Simulation summary

* amorphous InGaZnO4 of low density (5.24 g/cm³), Zn atom (bonded to 5 O; to 4 O without the defect; 3.48 Å from the defect) at an O vacancy (charge +2; the missing O was bonded to 1 Ga and 2 Zn; nearest metals Zn at 2.1 Å, Zn at 3.1 Å, Zn at 3.3 Å, Zn at 3.4 Å and In at 3.4 Å): LAK on r2SCAN geometries (remark: such values missed their lab check; a learned potential made the glass; includes a lasting rearrangement of the glass) ⁶⁷Zn quadrupole coupling constant (C_Q) -13.7 MHz